Compound  Symmetry  Functional  Volume [Å³/atom]
GdSc3O6  P21/m  r2SCAN  12